DFT results

Crystal; Space group; System; Method; Remark; Average electron effective mass [mₑ]
TaSbO5; I4mm; under 7.5 GPa; PBEsol; -; 1.27
KCNTe; Pbcm; -; WC; -; 0.83
demicheleite-(I) (BiSI); Pnma; -1.5% strain applied along the [100] axis; rev-vdW-DF2; -; 0.33
SnPbBr4; P2/m; -; r²SCAN; -; 0.42
sodalite-type Ca4Al6O13; -; -1% biaxial strain parallel to (001); PBE; -; 0.46
HgZnS2; Cm; -1.5% strain applied along the [010] axis; r²SCAN; -; 0.11
Ru2Ge3; P-4c2; +1.5% biaxial strain parallel to (001); mBJ; doubtful: the gap is so narrow that the bands may be inverted; 1.94
cubic double perovskite Sr2ZnWO6; -; under 2 GPa; r²SCAN; -; 1.67
Cs2AgInCl6; Fm-3m; constrained to the Cs2AgInBr6 lattice; r²SCAN+D3(BJ)+SOC; -; 0.31
vacancy-ordered double perovskite K2TiCl6; -; -; LDA; doubtful; 1.57
MgY2Te4; P-6m2; +2% biaxial strain parallel to (0001); revPBE; doubtful: the result may have an error that comes from the set-up or the analysis; 1.13
TiSi3O8; Fmm2; -; r²SCAN; doubtful; 6.64